DFT results

Crystal, Symmetry, Method, Remark, net spin moment [μB/atom]
Cu3La2Sr4Ba6O6N6, Fmmm, PBEsol, -, 0.00
Ga4CuV2, P4/mbm, r2SCAN, -, 0.00
KIn(SH)3, R-3, r²SCAN+rVV10, -, 0.00
double perovskite MgCa2TeO6, -, HSE06, -, 0.00
Pb2Zr6ScC6, R-3m, r2SCAN, -, 0.00
Ti2AuC, P63/mmc, r2SCAN, -, 0.00
Ag3(SO4)4, I-42d, r2SCAN, the magnetic order is undecided, 0.00
AlMoSi, Fdd2, BEEF-vdW, -, 0.00
W3Ba2S8, P321, r²SCAN+rVV10, -, 0.00
Mg4In2N, Cmmm, r2SCAN, -, 0.00
PtPd2Rh4, R-3m, PBEsol, -, 0.00
Rb5Ag42, Cmmm, r²SCAN+rVV10, -, 0.00
"cobalt(II,III) sulfide", Fd-3m, r2SCAN, -, 0.00
Pt3Mo, C2/m, r2SCAN, -, 0.00
CaMgSi, P4/nmm, r2SCAN, -, 0.00
Ta2TiLiN4, P-3m1, r2SCAN, -, 0.00
caesium nitrate, Pnma, r²SCAN+rVV10, -, 0.00
HfY2S5, Pbam, r2SCAN, -, 0.00
Be2Zr3Si2Sb2, P-3m1, r2SCAN, -, 0.00
Ca12Y18ZnGe18, R-3m, r2SCAN, the magnetic order is undecided, 0.08
Ba3GeO, Cmcm, PBEsol, -, 0.00
Ir12Ta3Ge2, C222, r2SCAN, -, 0.00
ZrLuN2, Pmma, PBEsol, -, 0.00
Ta13O33, C2, r2SCAN, -, 0.00
schmitterite (uranyl tellurite), Pbcm, r²SCAN+D4, -, 0.00
Ca2O3, P2/c, r²SCAN+rVV10, -, 0.00
Ga3Zn2Pt3LiK, P4/nmm, r²SCAN+rVV10, -, 0.00
cristobalite-type BAsO4, I-4, r²SCAN+rVV10, -, 0.00
Ti3As3Te, I-43m, PBEsol, -, 0.00
Al3Hf7B20, P6/mmm, PBEsol, -, 0.00
ordered Sn0.75Ge0.25O2, C2/c, r2SCAN, -, 0.00
Bi4Pb3Pd3, Fmmm, r²SCAN+rVV10, -, 0.00